## protolytic elimination of HCl from WCl6 + HBr to form WBrCl5 in the gas phase
ωB97X-D3(BJ) results
length of the reacting W–Cl bond in the first reactant: 2.27 Å
W-Cl Mayer BO (reacting bond, reactant 1): 1.17
Hirshfeld partial charge on the W atom of the first reactant: 0.57 e
d(H–Br) of the reacting bond in the second reactant: 1.42 Å
Mayer bond index for the H-Br bond that reacts in the second reactant: 0.99

## the transition state of the gas-phase silylation WO2Cl2 + SiHCl3 → WO2(SiCl3)Cl + HCl, singlet path
ωB97X-D3(BJ) results
d(W–Cl) of the breaking bond: 2.56 Å
Mayer bond order of the breaking W–Cl bond: 0.52
d(H–Si) of the breaking bond: 1.94 Å
Mayer bond order of the breaking H–Si bond: 0.23
incipient W–Si bond distance: 2.70 Å
W–Si Mayer bond order (forming bond): 0.60

## vapor-phase ligand metathesis of WO2Cl2 with SiH2Cl2 giving WH(O)2Cl and SiHCl3
ωB97X-D3(BJ) results
length of the reacting W–Cl bond in the first reactant: 2.25 Å
W-Cl Mayer BO (reacting bond, reactant 1): 1.09
Hirshfeld partial charge on the W atom of the first reactant: 0.78 e
d(Si–H) of the reacting bond in the second reactant: 1.47 Å
Mayer bond index for the Si-H bond that reacts in the second reactant: 0.94
Hirshfeld charge on Si in the second reactant: 0.35 e